First-principles data

tetragonal CdMgSe<sub>2</sub> [P-4m2, No. 115] | HSE06 | computed least direct gap 2.49 eV
BaTiOF4 [Pbcm] | HSE06 | computed least direct gap 5.19 eV | computed band gap with spin-orbit coupling 5.19 eV
orthorhombic Zn<sub>3</sub>HgS<sub>4</sub> [Pmn2<sub>1</sub>, No. 31] | r2SCANh | computed least direct gap 2.39 eV | computed band gap with spin-orbit coupling 2.39 eV | density 5.20 g/cm³ | energy above competing phases 14 meV/atom
KNaSe [Pnma] | HSE06 | computed least direct gap 3.00 eV | computed band gap with spin-orbit coupling 2.90 eV